| compound | symmetry | system | method | calculated band gap [eV] |
|---|---|---|---|---|
| In₂MgS₄ | Fd-3m | - | an optimally tuned hybrid with spin-orbit coupling | 3.16 |
| Be₂Pd₃Li₂ | I4/mmm | - | r2SCAN meta-GGA | 0.00 |
| PtHfGe | P6₃mc | - | r2SCANh | 0.90 |
| Zr₃Hf₄BiO₁₆ | P1 | start: r²SCAN | GW (G0W0 from r2SCAN) | 2.17 |